{"formula": "Cu3 Fe1 Nb4", "sg": "No. 123", "xc": "r²SCAN", "DOS within ~0.2 eV of EF [states/eV per atom]": 1.002}
{"formula": "As2 Cu2 Hf2 Si1 Sn1", "sg": "No. 115", "xc": "PET-OMat-S (machine-learned potential)", "polycrystalline shear modulus in the Voigt-Reuss-Hill approximation [GPa]": 54.21, "polycrystalline Young's modulus (Hill) [GPa]": 140.8, "single-crystal elastic constant C11 [GPa]": 203.6, "single-crystal elastic constant C12 [GPa]": 92.04, "single-crystal elastic constant C13 [GPa]": 76.66, "single-crystal elastic constant C33 [GPa]": 161.8}
{"formula": "Cu1 Ga4 Mn1 Se8", "sg": "No. 160", "case": "+4.5% biaxial strain in the (0001) plane, other dimensions held", "xc": "PBEsol+DMFT", "computed energy band gap [eV]": 0.00}
{"formula": "Fe3 Pb4", "sg": "No. 12", "xc": "GGA-PBEsol", "magnetic moment [μB per atom]": 0.00}
{"formula": "Br2 Cr1 F1", "sg": "No. 71", "xc": "LDA", "highest spin moment of any atom [μ_B]": 2.725, "spin-orbit-induced magnetic anisotropy energy (positive for an easy axis) [meV per atom]": 0.052, "K_MCA (> 0 for an easy axis) [MJ/m³]": 0.387, "mL (most magnetic element) [μ_B]": -0.009}
{"formula": "Mo3 Ta4", "sg": "No. 139", "case": "+1% uniaxial strain along [100]", "xc": "r²SCAN-L", "DOS within ~0.2 eV of EF [states/eV per atom]": 0.889, "energy relative to the unstrained structure [meV per atom]": 0.884, "uniaxial stress (tension positive) [GPa]": 2.093}
{"formula": "Al1 B2 N2 Sb1", "sg": "No. 44", "case": "on the lattice of AlB2N2As", "xc": "r²SCAN", "computed energy band gap [eV]": 0.00}
{"formula": "SrMg2P2O8", "sg": "P-3", "xc": "AM05", "mean atomic volume [A^3/atom]": 14.5}